DFT results

Task: estimate the r²SCAN result for the (0001) surface of Hf6ZrTi [P-6m2] (remark: on the Hf3Ti side of (0001), next to Hf).
Answer: r2SCAN H2O* dissociation barrier 0.22 eV

Q: What does r²SCAN give for the (1 2 1) surface of Cu3Au2 [P4/m, no. 83] (remark: on (121), O next to Cu, H to Au and Cu)?
A: The r2SCAN H2O* dissociation barrier is 0.98 eV, the r2SCAN E_act for surface dissociation of H2O (gas-phase initial state) is 0.58 eV, the energy of dissociatively adsorbed H2O with adjacent fragments, using the r²SCAN functional is -0.10 eV and the transition-state (TS) energy for H2O splitting at the r2SCAN level is 0.576 eV.

Q: What does r²SCAN give for the (0001) surface of Ni2TiSi [P63/mmc, no. 194] (remark: on the Ti side of (0001), O next to Ti, H to Ni and Ti)?
A: The r2SCAN H2O* dissociation barrier is 0.08 eV and the transition-state (TS) energy for H2O splitting at the r2SCAN level is -0.944 eV.

Q: What does r²SCAN give for the (110) surface of DyNi4In6 [I-42m] (remark: on the DyNi2In2 side of (110), O next to Dy, H to Dy and Ni)?
A: The r2SCAN H2O* dissociation barrier is 0.39 eV, the energy of dissociatively adsorbed H2O with adjacent fragments, using the r²SCAN functional is -1.79 eV and the transition-state (TS) energy for H2O splitting at the r2SCAN level is -0.616 eV.

Q: What does r²SCAN give for the (11-21) surface of HfZr3 [P63/mmc] (remark: on (11−21), O nearest to Hf and Zr, H to Zr)?
A: The r2SCAN H2O* dissociation barrier is 0.10 eV and the transition-state (TS) energy for H2O splitting at the r2SCAN level is -0.983 eV.

Task: estimate the r²SCAN result for the (1 1 0) surface of Rh3CuAl2 [P4/mmm, no. 123] (remark: on (110), O next to Al, H to Rh).
Answer: r2SCAN H2O* dissociation barrier 0.39 eV and transition-state (TS) energy for H2O splitting at the r2SCAN level -0.047 eV

Task: estimate the r²SCAN result for the (0 1 0) surface of Nd3BiTe2 [Cmmm, no. 65] (remark: on the Nd2BiTe side of (010), O next to Nd, H to Bi and Nd).
Answer: r2SCAN H2O* dissociation barrier 1.12 eV, r2SCAN E_act for surface dissociation of H2O (gas-phase initial state) 0.37 eV and transition-state (TS) energy for H2O splitting at the r2SCAN level 0.372 eV

Q: What does r²SCAN give for the (0 0 1) surface of Ti2NbTl [P4/mmm, no. 123] (remark: on the Ti side of (001), next to Ti)?
A: The r2SCAN H2O* dissociation barrier is 0.14 eV and the transition-state (TS) energy for H2O splitting at the r2SCAN level is -0.712 eV.

Task: estimate the r²SCAN result for the (10-10) surface of Pd7B3 [P63mc, no. 186] (remark: on (10−10), next to Pd).
Answer: r2SCAN H2O* dissociation barrier 1.17 eV, r2SCAN E_act for surface dissociation of H2O (gas-phase initial state) 0.66 eV and transition-state (TS) energy for H2O splitting at the r2SCAN level 0.658 eV

Q: What does r²SCAN give for the (130) surface of Ti2TaC3 [Immm] (remark: on (130), O next to Ta, H to C and Ta)?
A: The r2SCAN H2O* dissociation barrier is 0.53 eV and the transition-state (TS) energy for H2O splitting at the r2SCAN level is -0.14 eV.

Task: estimate the r²SCAN result for the (201) surface of W3B2 [P4/mbm] (remark: on (201), next to W).
Answer: r2SCAN H2O* dissociation barrier 0.60 eV, energy of dissociatively adsorbed H2O with adjacent fragments, using the r²SCAN functional -1.52 eV and transition-state (TS) energy for H2O splitting at the r2SCAN level -0.246 eV

Task: estimate the r²SCAN result for the (01-12) surface of Sc3AsTe2 [R-3m, no. 166] (remark: on (01−12), O next to Sc, H to As and Sc).
Answer: r2SCAN H2O* dissociation barrier 0.86 eV and transition-state (TS) energy for H2O splitting at the r2SCAN level -0.07 eV

Task: estimate the r²SCAN result for the (1 0 0) surface of Ti3GaN [Pm-3m, no. 221] (remark: on the TiGa side of (100), O next to Ti, H to Ga and Ti).
Answer: r2SCAN H2O* dissociation barrier 0.67 eV, energy of dissociatively adsorbed H2O with adjacent fragments, using the r²SCAN functional -1.67 eV and transition-state (TS) energy for H2O splitting at the r2SCAN level -0.327 eV

Q: What does r²SCAN give for the (1 1 0) surface of FeIr2 [Immm, no. 71] (remark: on (110), O next to Fe, H to Ir)?
A: The r2SCAN H2O* dissociation barrier is 0.86 eV, the r2SCAN E_act for surface dissociation of H2O (gas-phase initial state) is 0.31 eV, the energy of dissociatively adsorbed H2O with adjacent fragments, using the r²SCAN functional is -0.29 eV and the transition-state (TS) energy for H2O splitting at the r2SCAN level is 0.305 eV.

Q: What does r²SCAN give for the (11-20) surface of Hf2Ni3Si [P63/mmc, no. 194] (remark: on (11−20), O next to Hf, H to Hf and Ni)?
A: The r2SCAN H2O* dissociation barrier is 0.23 eV and the transition-state (TS) energy for H2O splitting at the r2SCAN level is -0.668 eV.

Q: What does r²SCAN give for the (1 1 0) surface of Fe7Ni [Im-3m, no. 229] (remark: on the Fe side of (110), next to Fe)?
A: The r2SCAN H2O* dissociation barrier is 0.48 eV, the r2SCAN E_act for surface dissociation of H2O (gas-phase initial state) is 0.03 eV, the energy of dissociatively adsorbed H2O with adjacent fragments, using the r²SCAN functional is -1.65 eV and the transition-state (TS) energy for H2O splitting at the r2SCAN level is 0.028 eV.